DFT results

r2SCAN with semicore states predicts that an O atom (bonded to 1 In and 3 Ga at 1.85 to 2.19 Å) in non-crystalline InGaZnO₄ formed by cooling at 3 kelvin per picosecond (defect-free, quenched sample 7) (remark: such values missed their lab check; a learned potential made the glass) has an oxygen-17 quadrupolar coupling C_Q of -2.84 MHz.

HSE06 on r2SCAN geometries gives an O atom (bonded to 2 Ga and 2 Zn; 3.09 Å from the defect) at an O vacancy holding one H (charge -1; as H on metal; the missing O was bonded to 1 In and 2 Zn; nearest metals Zn at 1.6 Å, Zn at 1.9 Å, In at 2.0 Å, Zn at 3.0 Å and Zn at 3.1 Å) in amorphous oxide with a metal composition of In:Ga:Zn = 1:1:2 (remark: such values missed their lab check; a learned potential made the glass; it may ionize in a larger cell; metals trap two of the electrons, and in HSE06 such forms are almost never as stable as charge +1) an oxygen-17 quadrupolar coupling C_Q of 2.91 MHz.

HSE06 on r2SCAN geometries gives an O atom (bonded to 1 In, 1 Ga and 1 Zn; to 2 In, 1 Ga and 1 Zn without the defect; 3.30 Å from the defect) at interstitial H (charge -1; as a hydroxyl; nearest metals In at 2.6 Å, In at 2.7 Å, In at 2.8 Å, In at 2.8 Å and Zn at 3.1 Å) in amorphous oxide with a metal composition of In:Ga:Zn = 4:2:3 (remark: such values missed their lab check; a learned potential made the glass; it may ionize in a larger cell; metals trap two of the electrons, and in HSE06 such forms are almost never as stable as charge +1; includes a lasting rearrangement of the glass) an oxygen-17 quadrupolar coupling C_Q of 4.94 MHz.

LAK on r2SCAN geometries predicts that an O atom (bonded to 1 In and 2 Ga; 2.67 Å from the defect) at an O vacancy (charge +2; the missing O was bonded to 2 In and 1 Ga; nearest metals In at 2.3 Å, In at 2.4 Å, Ga at 2.6 Å, Zn at 3.4 Å and Ga at 3.5 Å) in amorphous In-Ga-Zn oxide (In:Ga:Zn = 3:1:2) (remark: such values missed their lab check; a learned potential made the glass) has an oxygen-17 quadrupolar coupling C_Q of 3.02 MHz.

HSE06 on r2SCAN geometries gives an O atom (bonded to 3 In; 3.84 Å from the defect) at an O vacancy (charge 0; the missing O was bonded to 3 In; nearest metals In at 1.8 Å, In at 1.8 Å, In at 3.0 Å, In at 3.2 Å and In at 3.5 Å) in amorphous oxide with a metal composition of In:Ga:Zn = 10:1:1 (remark: such values missed their lab check; a learned potential made the glass) an oxygen-17 quadrupolar coupling C_Q of 6.00 MHz.

HSE06 on r2SCAN geometries gives an O atom (of a hydroxyl; neighbours Zn at 1.97 Å (which has 4 O), In at 2.11 Å (6 O); H at 0.984 Å; 0.98 Å from the defect) at interstitial H (charge +1; as a hydroxyl; nearest metals Zn at 2.5 Å, In at 2.7 Å, Zn at 2.8 Å, Ga at 3.0 Å and Zn at 3.0 Å) in amorphous oxide with a metal composition of In:Ga:Zn = 1:3:2 (remark: such values missed their lab check; a learned potential made the glass) an oxygen-17 quadrupolar coupling C_Q of -6.03 MHz and an EFG asymmetry parameter η of 0.81.

HSE06 on r2SCAN geometries gives an O atom (bonded to 3 Ga; 3.01 Å from the defect) at interstitial H (charge +1; as a hydroxyl; nearest metals Ga at 2.5 Å, Ga at 2.5 Å, Ga at 2.7 Å, Ga at 3.3 Å and Ga at 3.5 Å) in amorphous indium-gallium oxide (1:2 In:Ga) (remark: such values missed their lab check; a learned potential made the glass) an oxygen-17 quadrupolar coupling C_Q of 6.73 MHz.

LAK on r2SCAN geometries predicts that an O atom (bonded to 2 In and 2 Zn; 2.97 Å from the defect) at interstitial H (charge -1; as H on metal; nearest metals Zn at 1.6 Å, In at 2.3 Å, In at 2.5 Å, Zn at 2.8 Å and In at 3.1 Å) in amorphous indium-zinc oxide (1:2 In:Zn) (remark: such values missed their lab check; a learned potential made the glass; the structure isn't a minimum in HSE06; usually not the lowest form at this charge; includes a lasting rearrangement of the glass) has an oxygen-17 quadrupolar coupling C_Q of 2.80 MHz.

LAK on r2SCAN geometries gives an O atom (bonded to 3 Ga; 3.67 Å from the defect) at an O vacancy holding two H (charge 0; as two H on metals; the missing O was bonded to 2 Ga and 1 Zn; nearest metals Ga at 1.8 Å, Zn at 1.9 Å, Ga at 2.2 Å, Zn at 3.2 Å and Ga at 3.2 Å) in amorphous gallium-zinc oxide (1:1 Ga:Zn) (remark: such values missed their lab check; a learned potential made the glass) an oxygen-17 quadrupolar coupling C_Q of 5.79 MHz.